DFT results

According to RPBE//rev-vdW-DF2, Ni(C₂H₄)Cl/Ni₂Al₃(101̄1) (Al-terminated) (remark: the same calculation in rev-vdW-DF2 missed its lab check; a bond is so stretched that an adsorbate may be little more than its pieces) has a formation energy w.r.t. Ni(s) + CH₄(g) + HCl(g) + H₂(g) of -0.33 eV.
According to optB88-vdW//rev-vdW-DF2, Al(CH₃)Cl(ads) on Rh(100) (remark: the same calculation in rev-vdW-DF2 missed its lab check; some starts fell apart, so it may be short-lived) has a formation energy w.r.t. Al(s) + CH₄(g) + HCl(g) + H₂(g) of -2.88 eV.
At the RPBE//rev-vdW-DF2 level, NH2 adsorbed on Ru/Si-terminated CsCl-type RuSi(110) precovered with 14.4 Si per nm² (0.97 nm² cell) (remark: the same calculation in rev-vdW-DF2 missed its lab check on clean surfaces; the surface itself rearranges) shows a formation energy referenced to gas-phase NH₃ and H₂ of -0.30 eV and a change in adsorption energy relative to the clean surface (positive = weaker binding) of -0.48 eV.
At the HISS level, Ga vacancy near the interface of coherently strained In₀.₅Ga₀.₅As on InP(001) (5.2 Å into the In0.5Ga0.5As from interface 1, at a site bonded to 4 As, Fermi level at the VBM of In0.5Ga0.5As, against α-Ga) (remark: one site in one model; a hybrid's energy for a metal is a doubtful reference; not checked against measurements) shows a defect formation energy in charge state -2 of 5.17 eV and a defect formation energy in charge state -3 of 5.87 eV.
At the HISS level, H interstitial near the SiO₂–Si(110) interface (a-SiO₂ at 4.4 Å from interface 1, q = +1 with 1 bonded O, q = -1 with 1 bonded Si, Fermi level at E_V(Si), against gas-phase H₂ molecules) (remark: one site in one model; not checked against measurements) shows a defect formation energy in charge state 0 of 2.31 eV.
At the optB88-vdW//rev-vdW-DF2 level, atomic H adsorbed on Ni/Si-terminated NiSi(111) precovered with 1.9 Me-amd per nm² (1.54 nm² cell, Me-amd: N,N'-dimethylacetamidinate) (remark: the same calculation in rev-vdW-DF2 missed its lab check on clean surfaces; the search may have missed a lower arrangement of the layer) shows a formation energy w.r.t. H₂ gas of -0.56 eV.
At the rev-vdW-DF2 level, CH₃CHOH adsorbed on the Mo(110) surface with 2.3 preadsorbed acetylacetonate ligands per nm² (1.75 nm² cell, acac: acetylacetonate) (remark: this method missed its lab check on clean surfaces; the layer has a lower arrangement that the search missed) shows a formation energy w.r.t. CH₄(g) + H₂O(g) + H₂(g) of 1.40 eV.
According to r2SCAN, interstitial O atom in the vicinity of the SiO₂/Si₃N₄ interface (3.0 Å into the amorphous SiO2 from interface 1, bonded to 2 Si at charge 0, bonded to 2 Si at charge -2, Fermi level at the VBM of amorphous Si3N4, against O2 molecules) (remark: one site in one model; the defect moves or rebonds away from this site; not checked against measurements) has a defect formation energy in charge state 0 of 1.05 eV.
According to r²SCAN+rVV10//rev-vdW-DF2, SiH₃SiH₂ on CH₃-precovered (4.8 nm⁻²) Si-terminated tetragonal WSi₂(112) (slab area 1.24 × 10⁻¹⁴ cm² per cell) (remark: the same calculation in rev-vdW-DF2 missed its lab check on clean surfaces; the layer rearranges into a higher form than its reference, and a lower one may exist) has a formation energy referenced to gas-phase SiH₄ and H₂ of 0.35 eV and a change in adsorption energy relative to the clean surface (positive = weaker binding) of 1.36 eV.
At the rev-vdW-DF2 level, SiH₂Cl/RhSi(011) (MnP-type, b < a < c setting, Si-terminated) with 20.2 Rh/nm² preadsorbed (slab area 1.58 × 10⁻¹⁴ cm² per cell) (remark: this method missed its lab check on clean surfaces; a bond is so stretched that an adsorbate may be little more than its pieces; an adsorbed state may be short-lived) shows a formation energy w.r.t. SiH₄(g) + HCl(g) + H₂(g) of -3.55 eV.
At the HISS level, La_Si point defect close to the interface of amorphous La₂O₃ on amorphous SiO₂ (2.7 Å into the amorphous SiO2 from interface 1, at a site bonded to 4 O, Fermi level at the VBM of amorphous La2O3, against double hcp La and Si) (remark: one site in one model; includes a wider rearrangement of the stack; not converged with the cell's size; a hybrid's energy for a metal is a doubtful reference; not checked against measurements) shows a defect formation energy in charge state -1 of 2.70 eV.
According to optB88-vdW//rev-vdW-DF2, CH₂CCHN* on Al/Cu-terminated θ-CuAl₂(101) (remark: the same calculation in rev-vdW-DF2 missed its lab check; the surface itself rearranges) has a formation energy w.r.t. CH₄(g) + NH₃(g) + H₂(g) of 3.51 eV.
At the HISS level, a missing C atom near the SiO₂/4H-SiC(11̄00) interface (1.2 Å into the 4H-SiC from interface 2, at a site bonded to 4 Si, Fermi level at the VBM of 4H-SiC, against graphite) (remark: one site in one model; the carrier is trapped on other atoms nearby; involves a charge that breaks a bond of the interface's own; not checked against measurements) shows a defect formation energy in charge state -2 of 11.24 eV.
According to optB88-vdW//rev-vdW-DF2, SiH₃SiHSiH₃/Mo₅Si₃(110) (Si-terminated) (remark: the same calculation in rev-vdW-DF2 missed its lab check) has a formation energy referenced to gas-phase SiH₄ and H₂ of -1.32 eV.
According to r²SCAN+rVV10//rev-vdW-DF2, the cyclic adsorbate cyclo[CCCHCHCH] on a Pt(111) slab (remark: the same calculation in rev-vdW-DF2 missed its lab check) has a formation energy referenced to gas-phase CH₄ and H₂ of 6.89 eV.
According to rev-vdW-DF2, CHCHNH₂/CoSi₂(110) with mixed Co/Si termination (remark: this method missed its lab check) has a formation energy w.r.t. CH₄(g) + NH₃(g) + H₂(g) of 1.59 eV.
According to DD-PBE0, substitutional Cl on the O site in amorphous Ga-Zn-O (Ga:Zn = 1:1) (O site originally coordinated by two Ga (1.86, 1.87 Å) and one Zn (1.93 Å), Fermi level at the CBM, referenced to ½Cl₂ and ½O₂) (remark: a learned potential made the glass; not checked against measurements; one site in one model) has a formation energy in charge state +1 of 2.37 eV.
According to rev-vdW-DF2, CHC on the (111) surface of iridium precovered with 3.9 carbon atoms per nm² (slab area 1.03 × 10⁻¹⁴ cm² per cell) (remark: this method missed its lab check on clean surfaces; the layer rearranges into a higher form than its reference, and a lower one may exist; the search may have missed a lower arrangement of the layer) has a formation energy referenced to gas-phase CH₄ and H₂ of 3.20 eV and a change in adsorption energy relative to the clean surface (positive = weaker binding) of 0.69 eV.
At the r2SCAN level, Ga_Al point defect close to the interface of amorphous Al₂O₃ on amorphous In₃GaZn₂O₈ (0.6 Å into the amorphous Al2O3 from interface 2, at a site bonded to 5 O, Fermi level at the VBM of amorphous In3GaZn2O8, against α-Ga and fcc Al) (remark: one site in one model; not checked against measurements) shows a defect formation energy in charge state 0 of 2.90 eV.
At the r2SCAN level, the Cl_O defect in amorphous In₂O₃ (former O site (4 × In, originally 2.10, 2.18, 2.21, 2.22 Å), E_F at CB edge, vs. 1/2 Cl₂ and 1/2 O₂) (remark: a learned potential made the glass; not checked against measurements; one site in one model; includes a lasting rearrangement of the glass) shows a formation energy in charge state +1 of 0.71 eV.
At the HISS level, interstitial O in a non-crystalline In-Ga-Zn mixed oxide (In:Ga:Zn = 3:1:2 by moles of metal) (at a site where it rests at charge 0 as a peroxide ion, with O bonded to Ga at 1.86 Å, In at 2.27 Å, and O bonded to Zn at 2.02 Å, In at 2.32 Å, Fermi level at the conduction band minimum, against ½O2) (remark: a learned potential made the glass; not checked against measurements, and a related check on crystals missed; a single hole may be bound too weakly; one site in one model) shows a formation energy in charge state -1 of 0.14 eV.
At the rev-vdW-DF2 level, CH3CHOH adsorbed on Ru(0001) precovered with 9.8 CO per nm² (1.02 nm² cell) (remark: this method missed its lab check on clean surfaces; includes a transfer of charge that depends on the cell, and is probably overstated) shows a formation energy w.r.t. CH₄(g) + H₂O(g) + H₂(g) of 1.33 eV.
At the HSE06 level, an interface-adjacent H interstitial in the Al₂O₃/In₀.₅Ga₀.₅As(110) heterostructure (0.1 Å into the amorphous Al2O3 from interface 2, the lower (110) face of In0.5Ga0.5As against Al2O3, bonded to 1 As at charge +1, bonded to 1 As at charge -1, Fermi level at the VBM of In0.5Ga0.5As, against H2 molecules) (remark: one site in one model; not checked against measurements) shows a defect formation energy in charge state +1 of -0.45 eV and a defect formation energy in charge state 0 of 0.93 eV.
According to r²SCAN+rVV10//rev-vdW-DF2, SiH3SiH2 adsorbed on Si-terminated tetragonal MoSi2(112) precovered with 7.3 O per nm² (1.24 nm² cell) (remark: the same calculation in rev-vdW-DF2 missed its lab check on clean surfaces; the surface itself rearranges; the layer rearranges into a lower form than its reference; may include a further rebuilding of the surface) has a formation energy referenced to gas-phase SiH₄ and H₂ of -0.85 eV and a change in adsorption energy relative to the clean surface (positive = weaker binding) of 0.11 eV.